Computed values

zinc-blende CSi, defect pair of a boron substitutional on silicon and a hydrogen interstitial defect, 3C polytype, charge 0, C3v symmetry, atom: the defect's H, with 1 C as neighbours by r²SCAN -> maximum eigenvalue of the atom's 3×3 on-site Hessian block (all other atoms frozen) 33.3 eV/Å², self-force constant along the middle principal axis with the rest of the lattice frozen 1.35 eV/Å², smallest eigenvalue of the on-site force-constant matrix with all other atoms held fixed 1.34 eV/Å², harmonic zero-point energy difference (H minus D) 74 meV